Calculated properties

formula  case  method  remark  result
reaction Ru(tmm)(CO)3* → Ru(CH2C(CH)CH2)(CO)3* + H* on Ru(10-15)  tmm: trimethylenemethane  harmonic transition-state theory on rev-vdW-DF2  this method missed its lab check on barriers; it probably has a faster way to split  log10 of the forward rate constant in s⁻¹ (200 °C) 7.5; log10 of the forward rate constant in s⁻¹ (300 °C) 8.6; log10 of the forward rate constant in s⁻¹ (400 °C) 9.3; log10 of the backward rate constant in s⁻¹ (300 °C, per site at unit coverages) 1.3; log10 of the reaction probability per collision from the gas (300 °C) 0.0
cyclo[C(CHCH)CHCHCHCH]* + * → cyclo[C(CHC)CHCHCHCH]* + H* over Rh(111)  -  harmonic transition-state theory on RPBE//rev-vdW-DF2  -  log10 of the forward rate constant in s⁻¹ (200 °C) 8.0; log10 of the forward rate constant in s⁻¹ (300 °C) 9.0; log10 of the forward rate constant in s⁻¹ (400 °C) 9.6; log10 of the backward rate constant in s⁻¹ (300 °C, per site at unit coverages) 8.1
dissociation of adsorbed MoO₂Cl into MoO₂* and Cl* on Si-terminated t-MoSi₂(112) (tetragonal)  -  harmonic transition-state theory on rev-vdW-DF2  this method missed its lab check on barriers; the surface itself rearranges  log10 of the forward rate constant in s⁻¹ (200 °C) 8.7; log10 of the forward rate constant in s⁻¹ (300 °C) 9.4; log10 of the forward rate constant in s⁻¹ (400 °C) 9.8; log10 of the backward rate constant in s⁻¹ (300 °C, per site at unit coverages) 6.8
CH₂CCHCCH₂* + O* -> CH₂CCHCCH* + OH* on Mo (111)  -  harmonic transition-state theory on RPBE//rev-vdW-DF2  -  log10 of the forward rate constant in s⁻¹ (200 °C, per site at unit coverages) 1.7; log10 of the forward rate constant in s⁻¹ (300 °C, per site at unit coverages) 3.7; log10 of the forward rate constant in s⁻¹ (400 °C, per site at unit coverages) 5.1; log10 of the backward rate constant in s⁻¹ (300 °C, per site at unit coverages) 5.9